CuSbTeO6 in P-31c by DFT-r2SCAN => electronic density of states N(E$_F$) with SO coupling 0.22 per eV per atom
Sc$_2$PtAl$_8$ in P4/mmm by DFT-r2SCAN => electronic density of states N(E$_F$) with SO coupling 0.29 per eV per atom, E$_{coh}$ (SOC) 4.41 eV per atom